Calculated properties

Calculations on the gas-phase protolysis NbH3F2 + H2 → NbH4F + HF with collision-limit rate theory on PW6B95-D3(BJ)//ωB97X-D3(BJ) (remark: the same calculation in ωB97M-V missed its lab check on rates; no saddle was found, and the real rate may be far lower) yield a log10 of an upper bound on the rate constant in cm³ molecule⁻¹ s⁻¹ (100 °C, high-pressure limit) of -38.4, a log10 of an upper bound on the rate constant in cm³ molecule⁻¹ s⁻¹ (200 °C, high-pressure limit) of -31.8, a log10 of an upper bound on the rate constant in cm³ molecule⁻¹ s⁻¹ (300 °C, high-pressure limit) of -27.5 and a log10 of an upper bound on the rate constant in cm³ molecule⁻¹ s⁻¹ (400 °C, high-pressure limit) of -24.5.
Calculations on the etch step (*Si)SiF3 + Br(g) → *Si• + SiBrF3(g) (Br• breaking the last Si-Si back bond; once the site has reacted with 2 F2) on Si(111), with one F on each top Si atom (1.15 nm² cell) with transition-state theory on HSE06-D3(BJ)//r²SCAN+rVV10 with a ωB97M-V cluster correction (remark: r2SCAN+rVV10 missed its lab check on barriers; an adsorbed atom starts beneath the surface; its electronic state is in doubt; semilocal DFT tends to lower or remove radicals' barriers; without the halogen atom's spin-orbit coupling) yield a log10 of the rate of crossing the barrier in s⁻¹ (from the gas at 1 Torr, per free site, 25 °C) of -2.7, a log10 of the rate of crossing the barrier in s⁻¹ (from the gas at 1 Torr, per free site, 250 °C) of 0.1 and a log10 of the rate of crossing the barrier in s⁻¹ (from the gas at 1 Torr, per free site, 600 °C) of 1.7.
With r²SCAN on r²SCAN+rVV10 geometries, we obtain for a Sb atom (in C4H10O2Sb; bonded to 2 O, and to O of the surface) of the adsorbed product of the step O-H* + Sb(OEt)3 → O-Sb(OEt)2* + EtOH on α-cristobalite SiO2(101) with 4.9 single silanols per nm² (coverage 0.61 per nm²) (remark: the product may have lower forms) a Bader charge of Sb (ground state) of 1.94 e.
With RPBE ΔSCF on r²SCAN+rVV10 geometries, we obtain for a surface Ti atom (bonded to 3 O and H, and to Cl of the adsorbate; 0.6 Å above the adsorbate-free surface's top heavy atom) beside intact adsorbed TaCl5 on (111) face of TiN with a full O adlayer, one-third H-capped, occupying the positions of the missing next N layer (surface concentration Γ = 1.08 nm⁻²) (remark: its lab check passed, but had no case like this; an idealized termination; a bond of the surface opens) a core-level Ti 2p3/2 binding-energy shift (relative to the substrate's own line) of 1.03 eV.
With hybrid DFT (HSE06), we obtain for the hafnium-beryllium pair (HfGa–BeGa) in β-Ga2O3 (charge +1, spin 1/2, on the Ga site with 4 O at a mean 1.84 Å and the Ga site with 6 O at a mean 2.00 Å, about C1 symmetry, nucleus: Ga with 6 O at 1.92 to 2.11 Å, 2.11 Å from the atom with the most spin) a quadrupole coupling eQVzz/h of ⁶⁹Ga of 22.0 MHz, a field-gradient asymmetry η of 0.22, a net spin on the atom (in its Voronoi cell) of -0.006 electrons, a net s spin on the atom (in its PAW sphere) of -0.003 electrons, a net p spin on the atom (in its PAW sphere) of -0.006 electrons and a net d spin on the atom (in its PAW sphere) of -0.001 electrons.
Calculations on a C atom (in C2H6N; bonded to 3 H and N; C-N 1.44 Å; one of 3 alike) of the adsorbed product of the step Hf(NMe2)3* → Hf(NMe2)2* + NMe2* (earlier: Hf(NMe2)4 dissociates at its bond to NMe2) on bare monoclinic-phase ZrO2 (-111) substrate (surface concentration Γ = 0.75 nm⁻²) with r²SCAN ΔSCF on r²SCAN+rVV10 geometries (remark: not checked against measurements; the product may have lower forms) yield a core-level C 1s binding-energy shift (relative to C bonded to 3 H and N in gaseous Hf(NMe2)4, a mean over 8 such atoms) of -0.72 eV, an initial-state part of the C 1s shift (relative to C bonded to 3 H and N in gaseous Hf(NMe2)4, a mean over 8 such atoms) of 0.48 eV and a final-state (screening) part of the C 1s shift (relative to C bonded to 3 H and N in gaseous Hf(NMe2)4, a mean over 8 such atoms) of -1.20 eV.
Calculations on the phosphorus-boron pair (PN–BGa) in hexagonal GaN (charge 0, Cs symmetry, local vibrational mode: the 2nd highest of 7) with HSE06 at r²SCAN's lattice (remark: may lie within the host's longitudinal optical band) yield a harmonic wavenumber of 771 cm-1.
Calculations on a surface In atom (bonded to 5 O, and to 2 O of the adsorbate; 1.5 Å below the adsorbate-free surface's top heavy atom) beside reacted hexafluoroacetylacetone (enol) (split into C5HF6O2 (on In) and H (on O)) on fluorinated bixbyite In2O3(111) with a bridging fluorine density of 3.4 × 10¹⁴ cm⁻² (surface concentration Γ = 0.56 nm⁻²) with r²SCAN ΔSCF on r²SCAN+rVV10 geometries (remark: its lab check passed, but had no case like this; its calibration, in a metal, may not carry over; other products may be lower) yield a core-level In 3d5/2 binding energy (from the vacuum level of the adsorbate-free surface, calibrated to one measured line) of 450.56 eV.